Calculated properties

Ta9ZnPd26 in I4/mmm was studied in r2SCAN-L, where its density of states within about 0.4 eV of the Fermi level equals 0.415 states/eV per atom.
gamma-Ti3O5 in C2/c, No. 15 was studied in GFN1-xTB (tight binding), where its density of states within about 0.4 eV of the Fermi level equals 1.383 states/eV per atom.